Calculated properties

GaS in R-3m, no. 166 / RPA@r2SCAN / relative energy vs. the R3m polymorph: 4.43 meV/atom
ordered Ga0.5Al0.5P in P-4m2, no. 115 / RPA@r2SCAN / relative energy vs. the R3m polymorph: 2.59 meV/atom
ordered Cd0.5Zn0.5Te in I-42d, no. 122 / bond-order (force field) / relative energy vs. the R3m polymorph: -14.63 meV/atom
AlSe in R-3m, no. 166 / LDA / relative energy vs. the R3m polymorph: 7.22 meV/atom